## RuNiCaGe₂ (100) [No. 119], 8.0 Å thick film
r²SCAN results
density of states within about 0.2 eV of the Fermi level: 0.471 states/eV per atom

## NiSe2, sheet
r²SCAN results
electron affinity: 4.9 eV

## PbCd5S6 [Pm], neutral Cd vacancy (site 3 of 5), 24-atom cell, from the pure elements
r2SCAN+SOC results
remark: doubtful: it includes the strain energy of another functional's geometry
defect formation energy: 3.5 eV

## Pb₂GeBr₆ [No. 162]
rev-vdW-DF2 results
elastic constant C44: 6.04 GPa
Poisson's ratio (Hill average): 0.303
hole mass (harmonic mean over directions): 0.965 m_e

## MgCu2In2S5 [Cm], (010) surface, 7.9 Å film
HSE06 results
ionization potential: 5.7 eV

## Co₈WNbTa₂ [No. 156], neutral tantalum vacancy (V_Ta) (next to 12 Co, 3 Ta and 1 W), 36 atoms per supercell, pure elements as reference
r²SCAN results
defect formation energy: 2.6 eV

## Sn₂Rh [No. 140]
r²SCAN results
lattice constant a: 6.435 Å
lattice constant c: 5.709 Å
observed: a = 6.41, c = 5.65 Å (CuAl2 type (C16))

## SnCr₄S₈ (110) [No. 216], 10.6 Å thick film
HSE12s results
remark: doubtful: it includes the strain energy of another functional's geometry
surface energy: 1.1 J/m²

## ScAsS (100) [No. 129], 9.1 Å thick film
PET-OMat-S (machine-learned potential) results
surface energy: 0.9 J/m²

## MgCoZn12 [C2/m]
HSE06 results
density of states within about 0.4 eV of the Fermi level: 0.206 states/eV per atom

## Ba2OHI [C2/m]
HSE06 results
lattice constant a: 14.32 Å
lattice constant b: 4.349 Å
lattice constant c: 10.75 Å
density: 4.810 g/cm³
mean distance to the nearest neighbour: 2.774 Å
β of the conventional cell: 120.3 °

## CdSe [R3m], neutral Cd vacancy (site 3 of 3), 24-atom cell
r2SCAN-L results
remark: doubtful: the moment doesn't fit the electron count, so bands are partly filled on this k-mesh
net spin moment of the cell: 1.516 μB
largest spin moment on one atom: 0.219 μB

## MgLa2Zn4Si3 [C222], Al substituting for Zn (site 1 of 3), 1 in 12
PET-OMAD-S (machine-learned potential) results
substitution energy: 0.2 eV

## Al₂Ga₃Y [No. 164]
HSE12 results
density of states within about 0.2 eV of the Fermi level: 0.162 states/eV per atom

## Cu2SiSe3 [Cmc21], (100) surface, 5.7 Å film
LDA results
ionization potential: 5.1 eV

## BiCa₂As [No. 123], neutral native bismuth interstitial (Biᵢ), 32-atom supercell
r2SCAN+rVV10 results
density of states within about 0.4 eV of the Fermi level: 0.430 states/eV per atom

## Pd₂Co₃Fe (101̄0) [No. 164], 6.8 Å thick film
r²SCAN results
surface energy: 1.9 J/m²

## CoRb₂F₆ [No. 225]
rSCAN results
net moment: 0.6 μB per atom

## Sn₂Zn₂Ca [No. 139]
GGA-PBEsol results
remark: without LO-TO splitting
top optical phonon: 253 cm⁻¹

## Zn₂CdS₃ [No. 44], neutral zinc vacancy (V_Zn), 30 atoms per supercell, pure elements as reference
vdW-DF-cx results
remark: doubtful: it includes the strain energy of another functional's geometry
defect formation energy: 4.1 eV

## Ag₃AsS₄ (silver thioarsenate) [No. 31]
HISS results
calculated smallest direct gap: 2.169 eV

## ZnAuTi₄ (110) [No. 123], 4.2 Å thick film
r2SCAN+SOC results
density of states within about 0.2 eV of the Fermi level: 1.496 states/eV per atom

## MgZn2WN4 [I-42m], (100) surface, 4.7 Å film
HISS results
calculated band gap: 1.6 eV

## MgScSe2 [P-3m1]
HSE06 results
density of states within about 0.4 eV of the Fermi level: 0.285 states/eV per atom

## GaZr₂Y (110) [No. 63], 4.2 Å thick film
r2SCAN+SOC results
work function: 3.0 eV

## wurtzite-stannite HgCu₂SiS₄, tin at the silicon position (Sn_Si), site fraction 1/4
BEEF-vdW results
remark: doubtful: it includes the strain energy of another functional's geometry
substitution energy: 1.0 eV

## In₃CuAg₁₂ [No. 123]
r²SCAN results
remark: doubtful
density of states within about 0.4 eV of the Fermi level: 0.296 states/eV per atom

## MoW₄Ta₂ [No. 8]
MGGAC results
density of states within about 0.2 eV of the Fermi level: 0.368 states/eV per atom

## Ca2Pd3AgAs4 [P-4m2], Cd substituting for Ag, 1 in 4
r²SCAN results
lattice constant a: 4.343 Å
lattice constant c: 10.45 Å
mean distance from the doped site to its 4 nearest neighbours: 2.684 Å
change in volume per atom: 0.608 %

## beta-boric oxide (010), 6.9 Å thick film
HISS results
calculated band gap: 9.4 eV
observed: bulk B2O3 (amorphous): optical gap 7.2 eV

## NiNbGe (100) [No. 62], 6.2 Å thick film
r2SCAN+rVV10 results
calculated band gap: 0.0 eV

## CoCs₃Cl₅ [No. 140], neutral native chlorine interstitial (Clᵢ), 36-atom supercell
HSE06 results
remark: doubtful
calculated widest gap near the Fermi level: 1.609 eV